Relaxed structures from a DFT study of the ligand transfer F* + Al(CH3)3 → CH3* + AlF(CH3)2, which hands CH3 to a top Al atom (originally bonded to 2 O and 2 F) on fluorinated α-Al2O3(0001), with 10.2 F per nm²

They can include metastable forms and reference structures, such as a clean host or a free molecule. Learned potentials proposed many of the starting structures, and made any amorphous part.

A slab (Al57C3F28H9O70), relaxed in r2SCAN+rVV10 with the first 42 atoms held:
167
Lattice="12.5758 0 0 -6.2879 10.891 0 0 0 27.5" pbc="T T F"
F 8.126 1.446 6.001
F 3.639 3.002 6.001
F -0.848 4.56 6
F 7.23 6.113 6.001
F 2.74 7.672 6
F -1.755 9.225 6
F 6.331 10.783 6
Al 0.031 0.167 7.603
Al 8.114 1.724 7.604
Al 3.624 3.28 7.603
Al -0.867 4.836 7.604
Al 7.217 6.391 7.604
Al 2.726 7.947 7.604
Al -1.766 9.503 7.603
F 8.436 0.029 8.319
F 3.944 1.584 8.319
F -0.547 3.14 8.318
F 7.538 4.697 8.318
F 3.046 6.253 8.318
F -1.445 7.808 8.318
F 6.639 9.364 8.318
O 11.106 0.622 8.385
O 1.325 1.072 8.357
O 6.614 2.178 8.385
O 9.409 2.628 8.357
O 2.123 3.734 8.385
O 4.918 4.184 8.357
O -2.368 5.29 8.385
O 0.427 5.74 8.357
O 5.716 6.846 8.385
O -4.065 7.295 8.357
O 1.225 8.402 8.385
O 4.02 8.852 8.357
O -3.267 9.957 8.384
O -0.472 10.407 8.357
Al 5.508 1.033 9.221
Al 1.017 2.589 9.221
Al 9.102 4.145 9.221
Al 4.61 5.701 9.221
Al 0.118 7.257 9.221
Al -4.372 8.813 9.221
Al 3.712 10.369 9.221
Al 2.662 0.47 9.543
Al 10.747 2.025 9.542
Al 6.256 3.581 9.542
Al 1.764 5.137 9.543
Al -2.727 6.693 9.543
Al 5.358 8.25 9.542
Al 0.866 9.806 9.542
O 4.288 0.11 10.467
O 6.812 0.527 10.484
O 9.611 0.9 10.464
O -0.201 1.667 10.467
O 2.321 2.082 10.487
O 5.118 2.457 10.466
O 7.881 3.224 10.464
O 10.407 3.639 10.486
O 0.627 4.012 10.47
O 3.39 4.779 10.467
O 5.915 5.194 10.488
O 8.712 5.568 10.469
O -1.101 6.332 10.47
O 1.423 6.749 10.489
O 4.221 7.124 10.468
O 6.985 7.888 10.47
O -3.067 8.304 10.489
O -0.271 8.678 10.467
O 2.494 9.443 10.467
O 5.018 9.858 10.487
O -4.763 10.235 10.467
Al 0.013 0.011 11.295
Al 8.099 1.567 11.296
Al 3.608 3.121 11.293
Al -0.885 4.674 11.298
Al 7.201 6.232 11.296
Al 2.71 7.79 11.294
Al -1.781 9.347 11.293
Al 5.379 1.032 11.822
Al 0.88 2.585 11.824
Al 8.967 4.14 11.82
Al 4.479 5.699 11.819
Al -0.013 7.253 11.819
Al -4.505 8.81 11.82
Al 3.58 10.368 11.822
O 8.35 0.139 12.631
O 11.164 0.513 12.617
O 3.865 1.698 12.646
O 6.665 2.07 12.626
O 9.185 2.492 12.64
O 2.168 3.627 12.632
O 4.694 4.046 12.648
O -2.323 5.182 12.633
O 2.965 6.366 12.649
O 5.765 6.739 12.63
O 1.271 8.296 12.63
O -3.219 9.848 12.628
O -0.695 10.263 12.644
O 1.107 0.93 12.652
O -0.632 3.246 12.661
O 7.457 4.806 12.656
O 0.203 5.596 12.654
O 8.29 7.152 12.655
O -1.522 7.918 12.654
O 3.798 8.712 12.656
O 6.563 9.473 12.656
Al 2.738 0.573 13.578
Al 10.791 2.107 13.599
Al 6.318 3.67 13.585
Al 1.832 5.239 13.574
Al -2.658 6.794 13.577
Al 5.425 8.352 13.582
Al 0.935 9.918 13.572
Al 12.458 0.013 13.885
Al 7.979 1.551 13.893
Al 3.484 3.119 13.888
Al -1.018 4.665 13.89
Al 7.069 6.225 13.889
Al 2.574 7.793 13.887
Al -1.911 9.348 13.887
O 6.856 0.42 14.727
F 9.559 1.009 14.716
O 2.376 1.98 14.736
O 10.453 3.533 14.746
O 5.963 5.088 14.738
O 1.473 6.646 14.735
O -3.017 8.2 14.738
O 5.076 9.768 14.744
O -0.417 1.522 14.767
F 5.047 2.582 14.787
O 7.661 3.07 14.764
F 0.548 4.125 14.821
O 3.166 4.635 14.762
F 8.632 5.676 14.821
O -1.322 6.185 14.767
F 4.149 7.228 14.789
O 6.763 7.741 14.767
F -0.352 8.791 14.81
O 2.263 9.313 14.761
F -4.837 10.349 14.809
O -2.216 10.861 14.757
Al 0.874 2.432 15.506
Al 8.948 3.978 15.513
Al 4.46 5.544 15.507
Al -0.03 7.102 15.503
Al -4.521 8.659 15.502
Al 5.366 0.859 15.577
Al 3.59 10.066 15.625
F 3.783 8.838 16.944
F 9.717 0.236 17.026
F 0.87 2.655 17.124
F 8.916 4.199 17.131
F 4.444 5.756 17.126
F -0.03 7.384 17.113
F -4.545 8.929 17.114
C 5.346 1.147 17.47
H 4.409 1.605 17.799
H 6.16 1.804 17.79
H 5.453 0.21 18.024
Al 3.629 9.89 18.443
H 1.156 9.253 18.502
H 6.176 10.121 18.49
C 1.877 9.658 19.218
C 5.366 10.194 19.22
H 1.477 10.607 19.587
H 11.716 0.297 19.673
H 5.59 9.474 20.011
H 1.892 8.972 20.069

A slab (Al57C3F28H9O70), relaxed in r2SCAN+rVV10 with the first 42 atoms held:
167
Lattice="12.5758 0 0 -6.2879 10.891 0 0 0 27.5" pbc="T T F"
F 8.126 1.446 6.001
F 3.639 3.002 6.001
F -0.848 4.56 6
F 7.23 6.113 6.001
F 2.74 7.672 6
F -1.755 9.225 6
F 6.331 10.783 6
Al 0.031 0.167 7.603
Al 8.114 1.724 7.604
Al 3.624 3.28 7.603
Al -0.867 4.836 7.604
Al 7.217 6.391 7.604
Al 2.726 7.947 7.604
Al -1.766 9.503 7.603
F 8.436 0.029 8.319
F 3.944 1.584 8.319
F -0.547 3.14 8.318
F 7.538 4.697 8.318
F 3.046 6.253 8.318
F -1.445 7.808 8.318
F 6.639 9.364 8.318
O 11.106 0.622 8.385
O 1.325 1.072 8.357
O 6.614 2.178 8.385
O 9.409 2.628 8.357
O 2.123 3.734 8.385
O 4.918 4.184 8.357
O -2.368 5.29 8.385
O 0.427 5.74 8.357
O 5.716 6.846 8.385
O -4.065 7.295 8.357
O 1.225 8.402 8.385
O 4.02 8.852 8.357
O -3.267 9.957 8.384
O -0.472 10.407 8.357
Al 5.508 1.033 9.221
Al 1.017 2.589 9.221
Al 9.102 4.145 9.221
Al 4.61 5.701 9.221
Al 0.118 7.257 9.221
Al -4.372 8.813 9.221
Al 3.712 10.369 9.221
Al 2.663 0.47 9.541
Al 10.746 2.025 9.543
Al 6.256 3.581 9.543
Al 1.765 5.138 9.542
Al -2.727 6.694 9.542
Al 5.357 8.249 9.543
Al 0.866 9.805 9.542
O 4.287 0.112 10.463
O 6.814 0.527 10.485
O 9.61 0.9 10.47
O -0.203 1.666 10.469
O 2.32 2.082 10.488
O 5.119 2.457 10.467
O 7.882 3.222 10.47
O 10.406 3.637 10.488
O 0.628 4.012 10.467
O 3.391 4.778 10.468
O 5.916 5.194 10.489
O 8.712 5.567 10.469
O -1.1 6.331 10.466
O 1.425 6.747 10.487
O 4.22 7.124 10.469
O 6.983 7.889 10.47
O -3.07 8.306 10.485
O -0.27 8.678 10.463
O 2.494 9.446 10.467
O 5.017 9.861 10.489
O -4.763 10.236 10.467
Al 0.015 0.01 11.295
Al 8.097 1.563 11.3
Al 3.608 3.122 11.295
Al -0.883 4.677 11.293
Al 7.202 6.233 11.296
Al 2.706 7.791 11.296
Al -1.781 9.346 11.293
Al 5.376 1.029 11.82
Al 0.887 2.586 11.82
Al 8.966 4.14 11.821
Al 4.478 5.699 11.82
Al -0.012 7.256 11.821
Al -4.502 8.811 11.82
Al 3.574 10.365 11.824
O 11.152 0.514 12.633
O 3.864 1.697 12.645
O 6.663 2.071 12.627
O -0.628 3.252 12.649
O 2.172 3.627 12.629
O 4.695 4.046 12.649
O -2.324 5.183 12.63
O 5.763 6.739 12.634
O -1.531 7.919 12.629
O 1.282 8.292 12.617
O -3.219 9.848 12.629
O -0.696 10.268 12.634
O 8.352 0.133 12.66
O 1.103 0.93 12.654
O 9.186 2.484 12.654
O 7.457 4.804 12.659
O 0.204 5.6 12.655
O 2.969 6.362 12.657
O 8.287 7.152 12.652
O 3.802 8.71 12.654
O 6.563 9.475 12.656
Al 2.742 0.566 13.578
Al 10.812 2.128 13.575
Al 6.314 3.674 13.587
Al 1.831 5.239 13.58
Al -2.653 6.805 13.567
Al 5.425 8.352 13.579
Al 0.91 9.889 13.6
Al 12.462 0.01 13.889
Al 7.956 1.55 13.893
Al 3.482 3.114 13.888
Al -1.019 4.68 13.886
Al 7.07 6.228 13.89
Al 2.574 7.79 13.886
Al -1.892 9.34 13.889
O 6.852 0.418 14.739
O 2.372 1.975 14.734
O 10.457 3.535 14.736
O 5.963 5.091 14.743
O 1.48 6.655 14.744
O -3.016 8.202 14.728
F -0.321 8.785 14.715
O 5.068 9.759 14.741
F 9.532 1.014 14.817
O -0.424 1.524 14.766
F 5.047 2.581 14.787
O 7.661 3.071 14.767
F 0.555 4.117 14.786
O 3.166 4.629 14.764
F 8.628 5.678 14.821
O -1.332 6.202 14.757
F 4.145 7.236 14.814
O 6.765 7.745 14.767
O 2.277 9.299 14.767
F -4.844 10.347 14.82
O -2.216 10.855 14.757
Al 0.872 2.436 15.505
Al 8.952 3.986 15.502
Al 4.456 5.543 15.503
Al -4.512 8.655 15.504
Al 3.563 10.212 15.508
Al 5.359 0.85 15.585
Al -0.006 6.955 15.625
F 0.172 5.727 16.943
F -0.172 8.016 17.024
F 0.884 2.671 17.121
F 8.941 4.227 17.12
F 4.417 5.779 17.121
F -4.485 8.892 17.12
F 3.521 10.447 17.124
C 5.323 1.152 17.477
H 4.377 1.597 17.799
H 6.127 1.818 17.801
H 5.439 0.217 18.032
Al -0.003 6.774 18.446
H -2.402 5.907 18.578
H 2.55 6.78 18.576
C -1.769 6.553 19.194
C 1.731 7.088 19.231
H -2.286 7.514 19.282
H 1.876 8.152 19.445
H -1.745 6.115 20.194
H 1.862 6.556 20.176

A slab (Al56CF27H3O70), relaxed in r2SCAN+rVV10 with the first 42 atoms held:
157
Lattice="12.5758 0 0 -6.2879 10.891 0 0 0 27.5" pbc="T T F"
F 8.126 1.446 6.001
F 3.639 3.002 6.001
F -0.848 4.56 6
F 7.23 6.113 6.001
F 2.74 7.672 6
F -1.755 9.225 6
F 6.331 10.783 6
Al 0.031 0.167 7.603
Al 8.114 1.724 7.604
Al 3.624 3.28 7.603
Al -0.867 4.836 7.604
Al 7.217 6.391 7.604
Al 2.726 7.947 7.604
Al -1.766 9.503 7.603
F 8.436 0.029 8.319
F 3.944 1.584 8.319
F -0.547 3.14 8.318
F 7.538 4.697 8.318
F 3.046 6.253 8.318
F -1.445 7.808 8.318
F 6.639 9.364 8.318
O 11.106 0.622 8.385
O 1.325 1.072 8.357
O 6.614 2.178 8.385
O 9.409 2.628 8.357
O 2.123 3.734 8.385
O 4.918 4.184 8.357
O -2.368 5.29 8.385
O 0.427 5.74 8.357
O 5.716 6.846 8.385
O -4.065 7.295 8.357
O 1.225 8.402 8.385
O 4.02 8.852 8.357
O -3.267 9.957 8.384
O -0.472 10.407 8.357
Al 5.508 1.033 9.221
Al 1.017 2.589 9.221
Al 9.102 4.145 9.221
Al 4.61 5.701 9.221
Al 0.118 7.257 9.221
Al -4.372 8.813 9.221
Al 3.712 10.369 9.221
Al 2.663 0.47 9.542
Al 10.747 2.025 9.543
Al 6.256 3.581 9.543
Al 1.764 5.137 9.542
Al -2.727 6.693 9.543
Al 5.357 8.249 9.542
Al 0.866 9.805 9.542
O 4.289 0.11 10.466
O 6.814 0.525 10.487
O 9.61 0.9 10.467
O -0.203 1.666 10.468
O 2.321 2.082 10.487
O 5.119 2.456 10.466
O 7.883 3.222 10.468
O 10.406 3.637 10.488
O 0.627 4.012 10.467
O 3.39 4.778 10.467
O 5.915 5.194 10.488
O 8.712 5.567 10.468
O -1.101 6.333 10.468
O 1.423 6.749 10.488
O 4.221 7.124 10.467
O 6.984 7.889 10.469
O -3.068 8.305 10.487
O -0.271 8.678 10.466
O 2.493 9.445 10.468
O 5.017 9.861 10.488
O -4.763 10.235 10.466
Al 0.015 0.011 11.295
Al 8.098 1.566 11.297
Al 3.608 3.122 11.295
Al -0.884 4.677 11.295
Al 7.201 6.233 11.296
Al 2.709 7.79 11.295
Al -1.781 9.346 11.294
Al 5.376 1.03 11.823
Al 0.885 2.586 11.821
Al 8.966 4.141 11.822
Al 4.478 5.698 11.82
Al -0.014 7.254 11.819
Al -4.505 8.81 11.82
Al 3.579 10.366 11.82
O 11.153 0.515 12.63
O 3.863 1.698 12.645
O 6.664 2.071 12.624
O 2.17 3.626 12.629
O 4.694 4.045 12.646
O -2.323 5.183 12.63
O 5.763 6.74 12.631
O 1.271 8.294 12.628
O -3.22 9.849 12.626
O -0.695 10.262 12.643
O 8.358 0.139 12.651
O 1.102 0.93 12.651
O 9.186 2.486 12.652
O -0.627 3.251 12.653
O 7.455 4.806 12.656
O 0.203 5.597 12.65
O 2.967 6.364 12.651
O 8.288 7.153 12.651
O -1.524 7.918 12.651
O 3.797 8.709 12.65
O 6.56 9.475 12.652
Al 2.736 0.571 13.581
Al 10.809 2.126 13.58
Al 6.313 3.676 13.588
Al 1.831 5.236 13.577
Al -2.661 6.796 13.577
Al 5.423 8.351 13.579
Al 0.928 9.908 13.58
Al 12.459 0.008 13.889
Al 7.958 1.558 13.893
Al 3.482 3.116 13.89
Al -1.016 4.674 13.889
Al 7.068 6.229 13.89
Al 2.576 7.785 13.888
Al -1.913 9.347 13.888
O 6.853 0.418 14.729
O 2.369 1.978 14.733
O 10.452 3.535 14.735
O 5.96 5.092 14.737
O 1.469 6.642 14.734
O -3.02 8.201 14.732
O 5.062 9.757 14.735
F 9.532 1.011 14.81
O -0.425 1.522 14.764
F 5.048 2.583 14.782
O 7.66 3.076 14.763
F 0.547 4.124 14.808
O 3.167 4.633 14.76
F 8.633 5.681 14.81
O -1.323 6.189 14.763
F 4.141 7.236 14.81
O 6.764 7.747 14.764
F -0.348 8.791 14.803
O 2.269 9.298 14.761
F -4.842 10.35 14.805
O -2.216 10.861 14.755
Al 0.869 2.43 15.511
Al 8.95 3.987 15.511
Al 4.457 5.541 15.513
Al -0.031 7.099 15.512
Al -4.519 8.659 15.511
Al 3.559 10.206 15.512
Al 5.363 0.853 15.591
F 0.875 2.692 17.119
F 8.92 4.231 17.122
F 4.437 5.781 17.124
F -0.046 7.38 17.117
F -4.521 8.944 17.115
F 3.529 10.447 17.123
C 5.342 1.151 17.479
H 4.386 1.558 17.817
H 6.125 1.849 17.79
H 5.506 0.223 18.032
